{"compound": "AlNaSe2", "space_group": "C2/c, no. 15", "system": "iodine substitutional on selenium, site fraction 1/16", "method": "r2SCAN", "length of lattice vector a [angstrom]": 8.669, "cell parameter along the b axis [angstrom]": 9.253, "lattice parameter c [angstrom]": 6.350, "⟨d_NN⟩ (dopant site, 2-fold coordination) [angstrom]": 2.875, "relative variation of the volume per atom [%]": 2.975}
{"compound": "TaKO3", "space_group": "Pm-3m, no. 221", "system": "silver substitutional on tantalum, 25% Ag-doped", "method": "LDA (VWN)", "remark": "doubtful: the moment doesn't fit the electron count, so bands are partly filled on this k-mesh", "net spin magnetic moment per cell [Bohr magnetons]": 0.686, "maximum local spin moment [Bohr magnetons]": 0.086}
{"compound": "Ru3IrCo3", "space_group": "P3m1", "system": "Fe substituting for Co (site 6 of 6), 16.7% Fe", "method": "LDA", "remark": "doubtful: the result may owe much to the strain of another method's geometry", "net spin magnetic moment per cell [Bohr magnetons]": 8.869, "maximum local spin moment [Bohr magnetons]": 2.228}
{"compound": "Zn2CdS2Se", "space_group": "P6_3mc, no. 186", "system": "(10-10) surface plane, 10.3 Å thick layer", "method": "PBEsol", "specific surface energy [J m⁻²]": 0.36}